Calculated properties

orthorhombic Rb2CdO2 (Pbcn), (021) face by r²SCAN+rVV10 -> surface energy γ 0.53 J m⁻²
Ta12MoO33 (C2) by a switching path (energies and Berry phases in r²SCAN) -> ideal switching field 139.1 MV/cm
rhombohedral AlH3SiCO3 (R-3) by r²SCAN+D4 -> total magnetic moment per atom 0.00 μB per atom
cubic Tl2HfO3 (F-43m) by r2SCAN (remark: with most of the surface rearranged) -> surface area fraction of the dominant form on the equilibrium crystal shape 100 %, Wulff shape flatness 1, elongation of the equilibrium crystal habit 1, equilibrium morphology sphericity 0.90
K2Co3Ga13 (Pmma), (001) surface, no spin by PBEsol -> vacuum work function 1.94 eV
tetragonal Ti4N5 (I4/m) by r2SCAN -> total magnetic moment per atom 0.00 μB per atom
rhombohedral Rh5Ge4 (R3) by PBEsol -> calculated energy band gap 0.00 eV
Cs5Rb10Cu15SbO4(AsO4)9 (Cm) by r2SCAN -> V/N 18.3 Å3/atom
rhombohedral KYS2 (R-3m), (10-14) face by r²SCAN+rVV10 -> valence band maximum below the vacuum level 5.03 eV
rhombohedral Li3GeS (R-3m) by r²SCAN+rVV10 -> total magnetic moment per atom 0.00 μB per atom
orthorhombic GaAlSb2 (Pmn21), (100) face by r²SCAN+rVV10 -> surface energy γ 0.73 J m⁻²
Sc2Fe3Al (P63/mmc) by r2SCAN -> mean energy for a set of vacant lattice sites 2.46 eV
orthorhombic LaSmO2I2 (Pmma) by r2SCAN -> density 5.95 g/cm3, energy relative to competing phases 5 meV/atom
orthorhombic K2Ir2PtGe3 (Cmcm) by r2SCAN -> density 7.94 g/cm3, energy relative to competing phases 30 meV/atom, cohesive energy (E_coh) 4.55 eV/atom, density of states at the Fermi energy 0.19 per eV per atom
Li2Ca2SiTe (Pmc21) by r²SCAN+rVV10 -> V/N 22.9 Å3/atom
trigonal bismuth telluride (P-3m1) by r²SCAN+D4 -> density 7.38 g/cm3, energy relative to competing phases -60 meV/atom [experimental value: Bi2Te3 (tetradymite structure, R-3m): density = 7.86 g/cm³ (from X-ray cell)]
hexagonal Zr5ZnPb3 (P63/mcm) by r2SCAN -> V/N 22.0 Å3/atom
monoclinic Ti5SbSe3 (Cm) by r²SCAN+D3 -> shear elastic modulus 43 GPa, Young's modulus E 107 GPa
orthorhombic VWTe4 (Pmn21) by r²SCAN+rVV10 -> V/N 25.0 Å3/atom
TiVCo2SnBi (P-4m2), (110) surface, no spin by r2SCAN -> surface energy γ 1.87 J m⁻²
defect chalcopyrite cadmium thioaluminate (I-4), (100) face by r2SCAN -> valence band maximum below the vacuum level 6.63 eV
hexagonal InTaSe2 (P-6m2) by r²SCAN+rVV10 -> total magnetic moment per atom 0.00 μB per atom
rhombohedral MgB2N2 (R-3m) by r2SCAN -> V/N 7.2 Å3/atom
H3P7O9 (P1) by r2SCAN -> total magnetic moment per atom 0.00 μB per atom
orthorhombic ZnAl(PO4)F2 (Pna21) by HSE06 -> calculated Eg (direct) 6.99 eV, density 4.11 g/cm3, energy relative to competing phases 74 meV/atom
tetragonal Hg4Te2SeS (I-42m) by r²SCAN+rVV10 -> elongation of the equilibrium crystal habit 1, Wulff shape flatness 1.19, surface area fraction of the dominant form on the equilibrium crystal shape 56 %, Wulff-averaged surface energy 0.26 J m⁻², 5 nm particle formation energy -0.101 eV/atom, equilibrium morphology sphericity 0.92
monoclinic gallium antimonate (P2/c) by r2SCAN -> V/N 10.6 Å3/atom
hexagonal Sc2Tc3Si (P63/mmc) by r2SCAN -> density 6.98 g/cm3, cohesive energy (E_coh) 5.77 eV/atom, density of states at the Fermi energy 0.60 per eV per atom
triclinic Lu15TaW7TcO48 (P1) by r2SCAN -> maximum atomic magnetic moment μ_max 1.68 μB, μ_0M_s 0.00 T, min(E_non-FM) − EFM -1 meV per magnetic atom
tetragonal Hf4Si3As5 (P-42m) by r2SCAN -> shear elastic modulus 83 GPa, Young's modulus E 206 GPa
La6NiW2O13Cl5 (P-1) by r²SCAN+rVV10 -> shear elastic modulus 52 GPa, Young's modulus E 133 GPa
Sr2Fe3CuAs4 (P42/mcm), (001) surface by r2SCAN -> surface energy γ 0.68 J m⁻²